DFT results

Formula	Space group	experiment	Method	Result
rhombohedral indium sulphide	R-3c	In2S3 (γ, P-3m1): refractive index = 3.06 (300 K, As-doped), refractive index = 2.84 (300 K, Sb-doped)	r2SCAN shifted to the HSE06 gap	refractive index at 589 nm (across c) 3.02; refractive index at 589 nm (along c) 3.07
MnP-type nickel monogermanide	-	-	r2SCAN	states at the Fermi level per eV per atom of its element (Ni 3d) 0.31; states at the Fermi level per eV per atom of its element (Ge 4s) 0.055; states at the Fermi level per eV per atom of its element (Ge 4p) 0.19